First-principles data

Q: What does PBEsol give for Ru7Al2 in P-3m1, no. 164?
A: The density is 10.36 g/cm³, the mean distance to the nearest neighbour is 2.528 Å, the lattice constant a is 4.252 Å, the lattice constant c is 7.799 Å and the mean distance from the Ru site to its first shell of neighbours is 2.698 Å.

Task: estimate the HSE06 result for YSbO4 in I41/a, no. 88.
Answer: lowest optical phonon at the zone centre (negative if imaginary) 98.21 cm⁻¹